Simulation summary

HfSSe (P3m1), biaxial ε$_{∥}$ = +1%, (0001) plane by PBE+D3(BJ) → softest optical mode frequency at q = 0 (negative if unstable) 111.4 cm^-1
ScYAlN$_{3}$ (I4mm) by LDA (remark: doubtful: it includes the strain energy of another functional's geometry) → E$_{form}$ -2.0 eV atom⁻¹
K$_{2}$PbGeO$_{4}$ (C2) by GGA-PBEsol (remark: without LO-TO splitting) → highest-frequency Γ mode without LO–TO splitting 694 cm^-1
Ti$_{3}$Pt$_{2}$CuAl$_{6}$ (Imm2) by LDA → E$_{form}$ -0.6 eV atom⁻¹
MgTiO3 (R3m) by GGA-PBE → hole conductivity effective mass (directional harmonic mean) 1.526 mₑ
Sn$_{2}$PbSi (R3m), with the lattice vectors of Sn$_{2}$GeSi by GGA-PBE → electronic density of states near the Fermi level (within about 0.2 eV) 0.129 states/eV per atom
Zn2HfGeO6 (R3), at 4 GPa by r²SCAN → lattice parameter along the a axis 5.115 Å, lattice parameter c 13.64 Å, calculated density 7.703 g/cm^3, average nearest-neighbor distance 1.923 Å, ⟨d⟩ from the Ge site to its 6 NNs 1.897 Å
Ga2NP (P-4m2) by LDA → average volume per atom 15 Å3/atom
InScZnO$_{4}$ (R3m) by LDA → lattice parameter along the a axis 3.371 Å, lattice parameter c 26.10 Å, calculated density 5.608 g/cm^3, average nearest-neighbor distance 2.009 Å, minimum first-shell coordination distance d$_{min}$ of Sc 1.946 Å, maximum first-shell Sc–neighbour separation r$_{max}$ 2.114 Å
ordered Zr$_{0.75}$Hf$_{0.25}$O$_{2}$ (Pmm2), uniaxial [001] strain of +2% by PET-MAD-S 1.6 (machine-learned potential) → strain-induced change in total energy 3.780 meV atom⁻¹, σ (uniaxial, tension positive) 5.256 GPa
BiScO3 (P4mm), at 5 GPa by GGA-PBEsol → calculated density 7.444 g/cm^3, average nearest-neighbor distance 2.039 Å, minimum pair distance r$_{min}$ around Bi sites 2.305 Å
Ca2CoPd2Sb4 (I4/mmm) by GGA-PBE → max. atomic spin moment m$_{s}$ 0.760 Bohr magnetons
bismuth telluride, free-standing 2D crystal by LAK → valence band maximum below the vacuum level 5.6 eV
ordered Hf$_{0.5}$Ti$_{0.5}$Si$_{2}$ (Amm2), uniaxial [100] strain of +0.75% by r2SCAN+rVV10 → electronic density of states near the Fermi level (within about 0.2 eV) 0.211 states/eV per atom
SnSSe (P3m1), with the lattice vectors of GeSSe by PET-MAD-S 1.6+D3(BJ) (machine-learned potential) → B$_{0}$ 74 GPa
MgCd$_{2}$ZnTe$_{4}$ (Cm) by GGA-PBEsol → E$_{form}$ -0.5 eV atom⁻¹